| Crystal | Space group | Case | Theory | Remark | Result |
|---|---|---|---|---|---|
| pyrrole adsorbed on TiN(111), with a full layer of NH in the places of the next N | - | molecular adsorption, coverage 1.08 nm⁻² | r2SCAN+rVV10 | an idealized termination | deformation energy of the surface 0.07 eV; deformation energy of the adsorbate 0.01 eV; interaction energy between the distorted adsorbate and distorted surface -0.55 eV; nonlocal correlation contribution to the adsorption energy (dispersion) -0.25 eV |
| the aqueous cleavage of the Si-Si bond of Si(OH)2F-SiH3 (a cluster model of silicon) by HF2⁻ | - | 3 further explicit waters, etchant at 1 mol/L, associative path | PBE0-D3(BJ)/SMD//B3LYP-D4 | this method missed its lab check | Gibbs free energy of activation ΔG‡ at 25 °C for the greatest climb from the reactants or any previously reached minimum 66.7 kJ mol⁻¹; log₁₀(k_TST/s⁻¹) per bond (25 °C, [etchant] = 1 M) 1.1 |
| SeCl(NH2) → Se(NH2) + Cl (gas phase) | - | - | B2GP-PLYP-D3(BJ)//ωB97X-D3(BJ) | not checked against measurements | ΔE_diss(0 K) 2.48 eV |
| Pt(111) without adsorbates | - | one impact of a neutral 4 eV Xe atom, target at 0 K, bombarded at 45° to the normal, line of incidence 0.44 and 1.89 Å from two Pt atoms in the top surface plane, when the incident particle experiences the largest force | r²SCAN | not checked against measurements; one trajectory, not a mean | potential energy relative to the slab at rest and the projectile at infinity 1.42 eV |
| an isolated pair of neutral Mg and Si atoms | - | lowest electronic state found, spin-unrestricted | scalar-relativistic r2SCAN | - | ⟨S**2⟩ at r = 1.4 Å 2.01; ⟨S**2⟩ at r = 1.5 Å 2.01; ⟨S**2⟩ at r = 1.6 Å 2.14; ⟨S**2⟩ at r = 1.8 Å 2.17; ⟨S**2⟩ at r = 2 Å 2.20; ⟨S**2⟩ at r = 2.2 Å 2.23 |
| Si(100) (2×1) reconstructed surface with every dimer atom capped by one H | - | reaction Si-H* + RuO4 → Si-(RuO4·H)*, surface cell area 1.18 nm² | optB88-vdW//r2SCAN+rVV10 | r2SCAN+rVV10 missed its lab check on barriers; a lower path may exist; a lower, reacted state exists; an electron probably moves on adsorption | reaction barrier from the adsorbed state 0.08 eV |
| gaseous GaH2(NMe2) | - | name: (dimethylamido)dihydridogallium | ωB97M-V//ωB97X-D3(BJ) | - | vertical ionisation energy (VIE) 8.30 eV |
| bare CoSi2(111), ending in a Si-Co-Si trilayer | - | reaction MoO2Cl2 → MoOCl2* + O*, 1.10 nm² cell | RPBE//r2SCAN+rVV10 | r2SCAN+rVV10 missed its lab check on barriers; a higher saddle may lie on the way; other bonds change too | TS energy relative to separated reactants -0.37 eV |
| rutile SnO2 | P4_2/mnm | V_O, 1 × 10²⁰ neutral defects per cubic centimeter | PBEsol (partly with r2SCAN force constants) + T-matrix and Boltzmann transport | the same calculation in r2SCAN missed its lab check; a lower structure may have been missed; this charge state may not be the stable one | phonon thermal conductivity normal to the c-axis at 300 K 19.0 W/m·K; phonon thermal conductivity parallel to the c-axis at T = 300 K 28.5 W/m·K |
| c-BN | - | substitutional Na impurity at the B site, charge state -2, free-carrier scattering neglected, defect concentration 1 × 10²⁰ cm⁻³ | r2SCAN + T-matrix and Boltzmann transport | this method missed its lab check on dopants that give free carriers | phonon thermal conductivity at 300 K with the defect's mass mismatch but unchanged force constants 599 W/m·K |
| W(110) with adsorbed CHCCHCHCCH | - | - | detailed balance with unit sticking on optB88-vdW//rev-vdW-DF2 | the same calculation in rev-vdW-DF2 missed its lab check on binding energies | log10 of the desorption rate constant in s⁻¹ at 200 °C -66.7; log10 of the desorption rate constant in s⁻¹ at 300 °C -51.4; log10 of the desorption rate constant in s⁻¹ at 400 °C -40.7 |
| SiO2 on the {0001} faces of 4H-SiC | - | C on Si's site (charge 0; 6.4 Å into the 4H-SiC from the interface at the C face (000-1) of 4H-SiC; nearest its centre are C at 0.0 Å, C at 1.7 Å and C at 1.7 Å) in a stack | PBEsol on HSE06 geometries | atoms' shifts narrowly missed their lab check; one small model of the interface | initial-state contribution to the defect-induced C 1s binding-energy shift ΔEB, averaged over 4 atoms at a distance of 1.7 Å from the defect center 0.75 eV; defect-induced initial-state Si 2p binding-energy shift averaged over 10 atoms 3.0 Å from the defect center (lower-valued of 2 site types at that distance) 0.02 eV; defect-induced initial-state Si 2p binding-energy shift averaged over 2 atoms 3.0 Å from the defect center (higher-valued of 2 site types at that distance) 0.06 eV |
| the aqueous cleavage of the Si-F bond of Si(OH)F2-F by water (helped by HF) | - | 3 further explicit waters, etchant at 1 mol/L, an alternative to the lowest path found, associative path | r2SCAN-D4/SMD//B3LYP-D4 | this method missed its lab check | Gibbs free energy of activation ΔG‡ at 25 °C for the greatest climb from the reactants or any previously reached minimum 58.6 kJ mol⁻¹ |
| Al(N(CH3)2)F* → AlF* + N(CH3)2* on the Al-terminated RuAl(100) surface | - | - | rev-vdW-DF2 | this method puts whole depositions too far uphill | surface reaction energy ΔE, each adsorbate in its own cell 0.75 eV |
| gaseous RhH(PF3)4 | - | name: hydridotetrakis(trifluorophosphine)rhodium | binary-encounter-Bethe (BEB) theory on Hartree-Fock orbitals with an ωB97M-V threshold | not checked against measurements; Hartree-Fock's electronic state may differ from DFT's | Maxwellian-averaged ionization rate coefficient at an electron temperature of 2 eV 2.8e-16 m³/s; Maxwellian-averaged ionization rate coefficient at an electron temperature of 3 eV 2.2e-15 m³/s; Maxwellian-averaged ionization rate coefficient at an electron temperature of 5 eV 1.6e-14 m³/s; Maxwellian-averaged ionization rate coefficient at an electron temperature of 10 eV 1e-13 m³/s |
| gas-phase dissociative electron attachment e⁻ + tBuCl → CH3CClCH3 + CH3⁻ | - | parent molecule: tert-butyl chloride | r2SCAN-D4//ωB97X-D3(BJ) | not checked against measurements | thermodynamic energy threshold E_thr at 0 K 3.38 eV |
| wurtzite Al0.75Sc0.25N doped with 8.33% Lu on the cation sites | - | fully relaxed, one Al32Sc12Lu4N48 SQS, lowest unconstrained polarization switching pathway found for 48 f.u. | HSE06 on r2SCAN+rVV10 geometries | not checked against measurements | ferroelectric switching energy barrier 62.4 meV per formula unit |
| gas-phase dissociative electron attachment e⁻ + SiEtCl → SiEt⁻ + Cl | - | - | ωB97M-V//ωB97X-D3(BJ) | not checked against measurements | thermodynamic energy threshold E_thr at 0 K 3.88 eV |
| Fe + Hg system (two neutral atoms in free space) | - | lowest state found, E(AB) − E(A) − E(B) | scalar-relativistic LDA | not checked against measurements | pair potential V(r) at r = 0.35 Å 7454.1 eV; pair potential V(r) at r = 0.4 Å 5062.4 eV; pair potential V(r) at r = 0.45 Å 3562.5 eV; pair potential V(r) at r = 0.5 Å 2574.3 eV; pair potential V(r) at r = 0.6 Å 1384.9 eV; pair potential V(r) at r = 0.7 Å 763.9 eV |
| saddle-point configuration for an inward O hop at the Ru(0001) surface | - | weakest-bound O_ads of 3 per cell (5.2 atoms nm⁻²), between its minimum-energy sites on the surface and in the first 2.15 Å below, coadsorbates staying on the surface | rev-vdW-DF2 | - | maximum displacement of a substrate atom due to all O atoms in the supercell 1.16 Å; total strain energy of the substrate in the simulation cell, arising from all its O atoms 2.95 eV |
| dissociative ionization of gas-phase GaFBr by electron impact to give GaBr⁺ + F + 2e⁻ | - | - | r2SCAN-D4//ωB97X-D3(BJ) | not checked against measurements | thermodynamic energy threshold E_thr at 0 K 12.88 eV |
| gaseous Au(PH3) | - | name: (phosphine)gold | CCSD(T)//ωB97X-D3(BJ) | not checked against measurements | vertical ionisation energy (VIE) 6.71 eV; adiabatic ionization potential 6.55 eV; electron affinity (vertical) 0.83 eV; adiabatic EA 1.61 eV; anion vertical detachment energy 2.36 eV |
| amorphous In-Ga mixed oxide with a molar In-to-Ga ratio of 3:1 | - | O atom (of a hydroxyl; neighbours In at 2.23 Å (which has 6 O), In at 2.25 Å (6 O), In at 2.36 Å (6 O); H at 0.989 Å; 0.99 Å from the defect) at interstitial H (charge +1; as a hydroxyl; nearest metals In at 2.6 Å, In at 2.7 Å, In at 2.8 Å, In at 2.9 Å and In at 3.0 Å) | r²SCAN | not checked against measurements; a learned potential made the glass; includes a lasting rearrangement of the glass; without the cell's charged background, about 0.2 eV higher per unit of positive charge; with the core hole its sign may differ | O 1s binding energy shift in the initial-state approximation, relative to the O mean in the pristine film 0.60 eV; O 1s binding energy shift in the initial-state approximation, relative to the same atom without the defect 0.80 eV |
| amorphous InGaZnO4 generated with a cooling rate of 3 K/ps | - | Ga atom (bonded to 4 O; 2.83 Å from the defect) at interstitial H (charge -1; as H on metal; nearest metals In at 1.8 Å, Ga at 1.9 Å, Ga at 2.5 Å, Ga at 2.8 Å and In at 3.8 Å) | LAK on r2SCAN geometries | such values missed their lab check; a learned potential made the glass; usually not the lowest form at this charge; includes a lasting rearrangement of the glass | ⁷¹Ga C_Q 15.7 MHz |